First-principles data

bare Cu(111) surface versus a methylated amorphous SiO$_{2}$ surface used to model SiOCH, with 2.8 Si-CH$_{3}$ and 1.4 OH per nm², initial uptake of bis(cyclopentadienyl)ruthenium after the inhibitor pyridine (100 Pa; a layer with a one-molecule gap in each cell wherever it stays), gas-phase precursor at a pressure of 10 Pa by transition-state theory on r2SCAN+rVV10 (no better than guessing on published processes) (remark: this method missed its lab check on sticking probabilities; first steps on ideal surfaces, not a film's selectivity; one patch of a glass that a learned potential made; the slab may have a lower form; this approach missed its lab check on selectivity; uptake on Cu(111) is rough; uptake on SiOCH may be too low) => lg of the substrate-to-substrate uptake rate ratio, Cu(111) divided by SiOCH, T = 150 °C 7.0, lg of the substrate-to-substrate uptake rate ratio, Cu(111) divided by SiOCH, T = 250 °C 4.9, lg of the substrate-to-substrate uptake rate ratio, Cu(111) divided by SiOCH, T = 350 °C 11.1